DFT results

HZO (Pc), H_{i}–C_{O}, polar orthorhombic, layer-by-layer Hf/Zr ordering on (001), defect charge +1, O site (nearest neighbors: 2 Zr at 2.04–2.16 Å, 1 Hf at 2.13 Å) by r²SCAN (remark: such values missed their lab check, which had only other elements) => initial-state Hf 4f BE shift vs. pristine bulk (one atom, 3.8 Å from defect center) 0.40 eV
monoclinic HfO2 (P21/c), Bi on Hf's site, charge +1 by r²SCAN (remark: such values missed their lab check, which had only other elements; the frozen core may make Hf's shifts 10 to 20% too large) => initial-state Hf 4f BE shift vs. pristine bulk (one atom, 3.4 Å from defect center) 0.21 eV, mean Hf 4f BE shift vs. defect-free bulk in the initial-state approximation (4 atoms 3.5 Å from the defect centre, lower-valued of 2 groups at this distance) 0.18 eV, Hf 4f BE shift vs. defect-free bulk in the initial-state approximation (single atom 3.5 Å from the defect centre, higher-valued of 2 environments at this distance) 0.25 eV, initial-state Hf 4f BE shift vs. pristine bulk (one atom, 3.6 Å from defect center) 0.16 eV